HSE06 run on barium indium oxide (Ima2) finished: ΔHf = -2.11 eV per atom